Calculated properties

Pt2Ti2Mg (101) surface (P4/mbm, #127), 9.6 Å film; DFT-r2SCAN; calculated VBM–CBM gap 0.00 eV
trirutile VTa2O6, Cu incorporated on the vanadium sublattice, 1 in 4; DFT-r2SCAN (remark: not the ground state); net μ_spin per cell 8 Bohr magnetons; maximum spin magnetic moment on a single atom 2.068 Bohr magnetons
CuSrO6I (P312, #149), neutral native O interstitial, 27-atom cell; DFT-HSE06 (remark: doubtful: two programs disagree under PBEsol); calculated maximum gap around the Fermi energy 2.136 eV; calculated HOMO-LUMO gap 2.136 eV; net μ_spin per cell 6 Bohr magnetons; maximum spin magnetic moment on a single atom 1.101 Bohr magnetons
TaW3S7Te (P1), I substituting for S (site 3 of 7), 1 in 14; HSE06+D3(BJ); energy of substitution 0.66 eV
La2Ni4GeP3 (P-4m2), Sb substituting for Ge, 1 in 4; DFT-r2SCAN; mean density of states in a window of roughly ±0.4 eV centred on EF 0.520 states/eV per atom
TlHg, (110) surface slab, about 11 Å thick, with Mg for the outermost Hg; DFT-HSE06; workfunction 3.69 eV
IrFeO4 (I41md, #109), Co incorporated on the Fe sublattice, 1 in 4; DFT-HSE06 (remark: doubtful: the cell isn't fully relaxed); energy of substitution 0.23 eV
PbBrI (001) surface (Pnma, #62), 10.6 Å film; DFT-PBEsol; valence band maximum below the vacuum level 6.38 eV
Ca3Ag7Zn2 (R-3m); DFT-HSE06; calculated VBM–CBM gap 0.00 eV
Ca3N2 (C2/m); DFT-HSE06; calculated lowest direct bandgap 2.437 eV; vs experiment: Ca3N2 (α, anti-bixbyite, Ia-3): band gap = 1.55 eV
AgPd4O8 (C2/m, #12), S incorporated on the O sublattice (site 2 of 3), 1 in 16; r2SCAN+D3(BJ); mean density of states in a window of roughly ±0.4 eV centred on EF 0.463 states/eV per atom
GaIn3AlPt (I212121, #24); DFT-r2SCAN; average distance from In to its 10 nearest neighbors 3.032 Å